the step N2H4* + F* → NH2NH* + HF* on Mo(110) with a preadsorbed F coverage of 10.7 nm⁻² (slab area 1.12 × 10⁻¹⁴ cm² per cell) was studied in r2SCAN+rVV10//rev-vdW-DF2 (remark: the same calculation in rev-vdW-DF2 missed its lab check on clean surfaces' barriers; the layer has a lower arrangement that the search missed; the layer rearranges into a higher form than its reference, and a lower one may exist), where its coverage-induced shift of the transition-state energy from its clean-surface value, both relative to the gas phase equals 0.26 eV.
Within r2SCAN+rVV10//rev-vdW-DF2, the reaction Ru(dmbd)(CO)3* + O* → Ru(CH3C(CH)C(CH2)CH3)(CO)3* + OH* on Ru(0001) precovered with 5.0 O per nm² (1.59 nm² cell, dmbd: 2,3-dimethylbutadiene) (remark: the same calculation in rev-vdW-DF2 missed its lab check on clean surfaces' barriers; the clean surface's cell may differ in width) is found to have a coverage-induced shift of the transition-state energy from its clean-surface value, both relative to the gas phase of 0.95 eV.